Simulation summary

Within r²SCAN+rVV10, the (010) surface of FeIrB in Fdd2 (9.7 Å film) is found to have a DOS near E_F (about ±0.2 eV) of 0.478 states/eV per atom, a spin polarization near the Fermi level of -40.87 % and a maximum local spin moment of 3.079 Bohr magnetons.
Within PBEsol, Ti2Ta2NbRu5 in P4/mmm is found to have a DOS near E_F (about ±0.2 eV) of 0.577 states/eV per atom, a G_Hill of 97.93 GPa, a VRH Young's modulus of 259.0 GPa, an elastic tensor component C11 of 429.2 GPa, an elastic tensor component C12 of 140.3 GPa and an elastic tensor component C13 of 165.6 GPa.
The (010) surface of Ca2Fe2Ge2N in C2/m (7.9 Å film) was studied in PBEsol, where its DOS near E_F (about ±0.2 eV) equals 0.758 states/eV per atom.
Ta2RuPt in I4/mmm was studied in HISS+SOC, where its DOS near E_F (about ±0.2 eV) equals 0.518 states/eV per atom and its mean Fermi velocity ⟨v_F⟩ equals 6.627 10⁵ m/s.
A (100)-oriented film of SrScIn (about 7 Å thick (on the ordered crystal's own axes)) was studied in optB88-vdW, where its DOS near E_F (about ±0.2 eV) equals 1.018 states/eV per atom.
Within BEEF-vdW, Ru2IrCuAl2 in P4/mmm is found to have a DOS near E_F (about ±0.2 eV) of 1.049 states/eV per atom, a G_Hill of 104.4 GPa, a VRH Young's modulus of 267.6 GPa, an elastic tensor component C11 of 306.5 GPa, an elastic tensor component C12 of 157.2 GPa and an elastic tensor component C13 of 156.8 GPa.
The (101) face of CoNi4Cu in P4/mmm (9.6 Å film) was studied in PBEsol, where its DOS near E_F (about ±0.2 eV) equals 1.275 states/eV per atom, its spin polarization near the Fermi level equals -72.45 % and its maximum local spin moment equals 1.871 Bohr magnetons.
The (100) face of PuSbTe in P4/nmm (10.7 Å film) was studied in PBEsol, where its DOS near E_F (about ±0.2 eV) equals 2.743 states/eV per atom, its spin polarization near the Fermi level equals 87.17 % and its maximum local spin moment equals 4.988 Bohr magnetons.
Within r2SCAN, the (010) face of V5Ru6Zn in Cmmm (18.9 Å film) is found to have a DOS near E_F (about ±0.2 eV) of 0.871 states/eV per atom.
The (11-20) face of PtB (platinum monoboride) in P-3m1 (4.6 Å film) was studied in MGGAC, where its DOS near E_F (about ±0.2 eV) equals 0.287 states/eV per atom.
Within LDA, the (010) surface of ScZr5N6 in C2/m (14.5 Å film) (remark: doubtful) is found to have a DOS near E_F (about ±0.2 eV) of 0.344 states/eV per atom.
The (100) face of ZrRuPdGa in I-4m2 (4.2 Å film) was studied in v2-sregTM, where its DOS near E_F (about ±0.2 eV) equals 0.646 states/eV per atom.
Within N12, a (010)-oriented film of CN (about 11 Å thick, with Si for the outermost C) is found to have a DOS near E_F (about ±0.2 eV) of 0.171 states/eV per atom.
Within LDA, Ti4Co in I4/m is found to have a DOS near E_F (about ±0.2 eV) of 1.338 states/eV per atom.
Within HSE06, BaY4In5 in P4/mmm (remark: doubtful) is found to have a DOS near E_F (about ±0.2 eV) of 0.439 states/eV per atom.
Within BEEF-vdW, the (001) face of Zr2Ge in P4/nmm (7.7 Å film) is found to have a DOS near E_F (about ±0.2 eV) of 1.397 states/eV per atom.